{"formula": "the reaction Ni(CH2CHCH2)(Cp)* → Ni(Cp)* + CH2CHCH2* on Ni/Si-terminated NiSi(111) precovered with 7.8 Ni per nm²", "case": "1.16 nm² cell", "xc": "harmonic transition-state theory on rev-vdW-DF2", "remark": "this method missed its lab check on clean surfaces' barriers; an adsorbed state may be short-lived; the barrier may be far too high, as the top wasn't joined to the reactant; a lower path, on which other bonds change too, may exist; no saddle, as the path falls straight to the products; may be too fast, as any rise to the separated fragments isn't counted", "log10 k_fwd (s⁻¹) at 200 °C": 9.4, "log10 k_fwd (s⁻¹) at 300 °C": 10.0, "log10 k_fwd (s⁻¹) at 400 °C": 10.4}
{"formula": "amorphous In-Ga-Zn oxide (In:Ga:Zn = 1:3:2)", "case": "Ga atom (neighbours O at 1.83, 1.86 and 1.96 Å; H at 1.56 Å; nearest metal Ga at 2.90 Å; 1.56 Å from the defect) at an O vacancy holding two H (charge +2; as one H on metal and a hydroxyl; the missing O was bonded to 2 Ga and 2 Zn; nearest metals Zn at 1.5 Å, Ga at 1.9 Å, Zn at 2.2 Å, Ga at 2.3 Å and Ga at 3.3 Å)", "xc": "HSE06 ΔSCF on r2SCAN geometries", "remark": "not checked against measurements; a learned potential made the glass; without the cell's charged background, about 0.2 eV higher per unit of positive charge", "Ga 2p core-level binding energy shift relative to the Ga average in the defect-free film [eV]": 0.54}
{"formula": "O-precovered Ru(0001) (0.25 ML, hcp sites, 2×2)", "case": "N atom (in C8H20N2Si; bonded to H, C and Si) of reacted SiH2(NHtBu)2 (split into C8H20N2Si (on O and Ru) and 2 × H (on Ru)), coverage 0.57 × 10¹⁴ cm⁻²", "xc": "r2SCAN ΔSCF on r2SCAN+rVV10 geometries", "remark": "not checked against measurements; other products may be lower", "core-level N 1s binding-energy shift (relative to N bonded to H, C and Si in gaseous SiH2(NHtBu)2, after adding the adsorbate-free surface's work function) [eV]": -0.73, "initial-state part of the N 1s shift (relative to N bonded to H, C and Si in gaseous SiH2(NHtBu)2, after adding the adsorbate-free surface's work function) [eV]": 1.09, "final-state (screening) part of the N 1s shift (relative to N bonded to H, C and Si in gaseous SiH2(NHtBu)2, after adding the adsorbate-free surface's work function) [eV]": -1.82}
{"formula": "amorphous In-Ga oxide (In:Ga = 3:1)", "case": "Ga atom (bonded to 4 O; 3.95 Å from the defect) at interstitial H (charge -1; as H on metal; nearest metals In at 1.8 Å, In at 1.9 Å, Ga at 2.8 Å, In at 3.1 Å and In at 3.4 Å)", "xc": "DFT (r2SCAN)", "remark": "such values missed their lab check; a learned potential made the glass; usually not the lowest form at this charge", "⁷¹Ga quadrupole coupling constant (C_Q) [MHz]": 22.4, "asymmetry parameter η of the electric field gradient tensor": 0.15}
{"formula": "reaction C2H6* → 2 CH3* on Sc/Si-terminated ScSi(010) (axes c < a < b)", "xc": "harmonic transition-state theory on rev-vdW-DF2", "remark": "this method missed its lab check on barriers", "log10 k_fwd (s⁻¹) at 200 °C": -9.2, "log10 k_fwd (s⁻¹) at 300 °C": -5.5, "log10 k_fwd (s⁻¹) at 400 °C": -2.8, "base-10 logarithm of the per-site reverse rate constant in s⁻¹ at 300 °C and unit coverages": -7.6, "log10 γ at 300 °C, γ = reaction probability per gas-surface collision": -17.0}
{"formula": "initially bare TiN(100), after adsorbing 16.8 S per nm²", "case": "0.71 nm² cell", "xc": "r2SCAN+rVV10", "remark": "a rebuilt layer, which a real surface needn't reach; from a provisional projection; the slab may be too thin", "pre-modification ⟨ICOHP(Ti–N)⟩ over unbroken backbonds of outward-displaced surface Ti coordinated by 3 added S [eV]": -3.39, "ICOHP on the modified surface averaged over the intact backbonds to N neighbors of a raised surface Ti bearing 3 added S [eV]": -4.06}
{"formula": "Si(110) with a single fluorine atom chemisorbed on each first-layer silicon atom", "case": "etch step (*Si)(*SiF)2SiF + HCl(g) → (*Si)(*SiF)SiClF + *SiHF (HCl breaking the Si-Si chain bond), 1.25 nm² surface cell", "xc": "r2SCAN+rVV10", "Si-Cl distance at the transition state (a bond that the reaction forms) [Å]": 2.42, "Si-H distance at the transition state (a bond that the reaction forms) [Å]": 1.74, "scissile Cl–H bond length in the transition structure [Å]": 1.74, "TS bond distance of the Si–Si bond cleaved in the reaction [Å]": 2.68, "lower bound on the wavenumber of the unstable (imaginary) mode at the TS [cm^-1]": 667}
{"formula": "baddeleyite (ZrO2)", "case": "Al_Zr-N_O associate, charge +3, spin 1/2, on the O site with 3 Zr at a mean 2.09 Å, about C1 symmetry, nucleus: Zr with 7 O at 2.07 to 2.31 Å, 3.23 Å from the atom with the most spin", "xc": "DD-PBE0 on HSE06 geometries", "remark": "the isotropic part lacks core polarization", "Zr-91 spin-dipolar hyperfine constant A_dip (A∥ = A_iso + 2A_dip) [MHz]": -3.20}
{"formula": "threefold-coordinated Si with two Si and one O neighbours and a dangling bond, near the SiO2/Si(001) interface (model 3)", "case": "0.7 Å into the Si from interface 2, total charge -1, reaction: Si-H + H in a bond of the channel → bare Si + H2", "xc": "HISS + transition-state theory with a kT/h prefactor", "remark": "one path at one site in one model; the bonds that change differ from those named; more than one step, with one saddle converged; the same calculation in HSE06 missed its lab check", "order of magnitude, log10(k/s⁻¹), of the forward rate with zero-point vibrational energy correction at 125 °C": -0.8, "order of magnitude, log10(k/s⁻¹), of the forward rate with zero-point vibrational energy correction at 400 °C": 5.1}
{"formula": "a-InGaZnO (In:Ga:Zn = 1:1:2)", "case": "Zn atom (with a share of the trapped electrons; neighbours O at 1.99, 2.02 and 2.13 Å; nearest metal Zn at 2.50 Å; 1.62 Å from the defect) at an O vacancy (charge 0; the missing O was bonded to 1 In and 2 Zn; nearest metals Zn at 1.6 Å, Zn at 1.6 Å, In at 2.1 Å, Zn at 2.8 Å and In at 3.0 Å)", "xc": "DFT (r2SCAN)", "remark": "a learned potential made the glass", "increase in s-electron count within the atomic sphere relative to the same atom without the defect": 0.06}
{"formula": "MoS2 (2H polytype, P63/mmc) containing 5.8×10²⁰ Nb atoms per cm³ on 3.12% of its Mo lattice sites", "case": "non-SOC calculation, bulk layered phase, ordered array of charge-neutral dopants, undoped lattice constants from r2SCAN+rVV10", "xc": "LAK on r2SCAN+rVV10 geometries", "remark": "not checked against measurements", "number of mobile holes per impurity atom": 1}
{"formula": "gaseous CoF", "case": "name: cobalt monofluoride", "xc": "binary-encounter-Bethe (BEB) theory on G0W0 levels//ωB97X-D3(BJ)", "remark": "not checked against measurements; a ground state's spin is unsure; spin-contaminated", "total electron-impact ionization cross section Q_ion(70 eV) [Å²]": 5.36, "total electron-impact ionization cross section Q_ion(100 eV) [Å²]": 5.65, "total electron-impact ionization cross section Q_ion(200 eV) [Å²]": 5.28, "total electron-impact ionization cross section Q_ion(500 eV) [Å²]": 3.66, "total electron-impact ionization cross section Q_ion(1000 eV) [Å²]": 2.39}
{"formula": "COOH adsorbed on Si-terminated ZrSi2(021) (axes c < a < b)", "xc": "rev-vdW-DF2", "shortest O-Zr distance (adsorbate O, surface Zr) [Å]": 2.26, "shortest C-Si distance (adsorbate C, surface Si) [Å]": 1.92, "max. O-C bond length (adsorbate) [Å]": 1.33, "intramolecular O–H bond length of the adsorbed species [Å]": 0.98}
{"formula": "V_O + F near the interface of a-SiO2 on a-InGaZnO4 (model 2)", "case": "depth in a-SiO2 = 5.7 Å, relative to interface 2", "xc": "hybrid DFT (HSE06)", "remark": "one site in one model; a lower state of another sort isn't counted; not checked against measurements", "binding energy Eb referenced to an isolated F atom, positive for a bound state, for the Fermi level at the valence band maximum of amorphous InGaZnO4 [eV]": 4.09, "energy required to remove the F atom to a free atom, with the Fermi level at midgap of amorphous InGaZnO4 [eV]": 5.41}
{"formula": "polar orthorhombic (Pca21) HfO2 with Sc on 6.25% of the cation sites and Mo on 3.12% of the cation sites", "case": "stress-free, one quasi-random Hf29Sc2MoO64 cell, uniform polarization reversal with the polar and spacer layers swapping roles", "xc": "r2SCAN+rVV10", "mean anion–cation relative displacement [Å]": 0.568, "effective anion charge averaged over the switching path [e]": -1.96}
{"formula": "YAG (Y3Al5O12)", "sg": "Ia-3d", "case": "As on O's site, with the pure elements as reservoirs", "xc": "hybrid DFT (HSE06)", "remark": "an unsure finite-size correction; not checked against measurements", "ΔEf(q = +7) with the Fermi energy at the VBM [eV]": -4.65}
{"formula": "α-cristobalite SiO2(101) with 4.9 single silanols per nm²", "case": "band of the rock of CH3 bonded to C (mixed with the skeletal bend at C bonded to three C and O; skeletal bend at Hf bonded to two Cl and three O; the 5th highest in wavenumber of 5 such; one mode per cell) at the reacting site after the step O-HfCl3* + tBuOH → O-HfCl2(OtBu)* + HCl (earlier: HfCl4 binds at O-H and loses Cl as HCl), 1.6 nm² cell", "xc": "DFT (PBEsol)", "remark": "not checked against measurements; the product may have lower forms", "absolute IR intensity A per cell (E-field perpendicular to the surface) [km/mol]": 2.0}
{"formula": "InAl3As4", "sg": "P-43m", "case": "Nb on Al's site, an ordered alloy", "xc": "DFT (r2SCAN)", "nearest-neighbour distance dNN of Nb (neighbour: As), charge -1 [Å]": 2.59, "Nb off-site displacement, q = -1 [Å]": 0.02}
{"formula": "AlN (aluminum nitride)", "case": "Ti_Al-Zr_Al associate, +1 charge state, S = 1/2, symmetry close to Cs", "xc": "DD-PBE0 on HSE06 geometries", "net unpaired spin on all aluminum atoms combined [electrons]": 0.05, "net unpaired spin on all nitrogen atoms combined [electrons]": 0.10, "net unpaired spin on all titanium atoms combined [electrons]": 0.80, "net unpaired spin on all zirconium atoms combined [electrons]": 0.05}
{"formula": "GaP (gallium phosphide)", "case": "Li_Ga, μ_tot(q = -1) = 1 μB, μ_tot(q = -2) = 0 μB", "xc": "hybrid DFT (HSE06)", "remark": "such values missed their lab check", "ħΩ (charge -1, -1/-2 configuration coordinate) [meV]": 16, "structural relaxation energy of the q = -2 state from the atomic positions of the q = -1 state [eV]": 0.22, "mean number of phonons emitted (Huang–Rhys factor) on relaxing in charge state -2 from the charge -1 geometry": 9.3, "ħΩ (charge -2, -1/-2 configuration coordinate) [meV]": 23, "full width at half maximum of the emission band at 0 K for electron capture at charge -1 [eV]": 0.19}
{"formula": "Si–O bond-breaking reaction between H2O and the organosilicate low-k model compound Si(CH3)2(OH)-OH in the aqueous phase", "case": "extra explicit H2O: 3, medium: pure water, mechanism: associative", "xc": "LC-ωPBE-D3(BJ)/SMD//B3LYP-D4", "remark": "this method missed its lab check; the change with temperature is unreliable", "common logarithm of the transition-state theory (TST) rate per bond per second in pure water at 80 °C": -9.1, "common logarithm of the transition-state theory (TST) rate per bond per second in pure water at 160 °C": -6.8}
{"formula": "vacancy on an O site near the interface of SiO2 with polar-face 4H-SiC (structure model 3)", "case": "C-face (000-1) 4H-SiC/a-SiO2 interface 2, site 4.4 Å into the SiO2, bonded to 2 Si", "xc": "hybrid DFT (HSE06)", "remark": "one site in one model; a metastable level; this method missed its lab check", "defect level (+2/+1) above EV of 4H-SiC [eV]": 0.58, "EC − ε(+2/+1) of 4H-SiC [eV]": 2.56, "(+2/+1) charge transition level above the VBM of amorphous SiO2 [eV]": 3.09, "depth of the (+2/+1) defect level below the conduction band edge of amorphous SiO2 [eV]": 4.38}
{"formula": "CaF2", "sg": "Fm-3m", "case": "O on F's site next to O on F's site, charge 0, D2h symmetry, local vibrational mode: the 2nd highest of 3", "xc": "DFT (r2SCAN)", "¹⁶O → ¹⁸O isotope shift of the harmonic frequency (both defect O atoms substituted) [cm^-1]": -19.1}
{"formula": "C1 N4 Si2", "sg": "Aea2", "case": "Ti_i", "xc": "DD-RSH-CAM", "remark": "a lower state may be missing; a further charge may be stable; this method missed its lab check", "most positive stable charge state [e]": 3}